HSE06 predicts that gold incorporated on the gallium sublattice ($\mathrm{Au_{Ga}}$) in GaAs (gallium arsenide) (charge 0, spin 1, about C3v symmetry, nucleus: As with 4 Ga at 2.45 Å, 6.26 Å from the atom with the most spin, mean of 3 alike) (remark: the ground state is unsure; sensitive to the k-mesh; the isotropic part lacks core polarization; in a test radical the isotropic part was over 25% off the all-electron value) has a principal ⁷⁵As hyperfine value (smallest in size) of 1.58 MHz, a principal ⁷⁵As hyperfine value (middle in size) of 1.87 MHz and a principal ⁷⁵As hyperfine value (largest in size) of 14.7 MHz.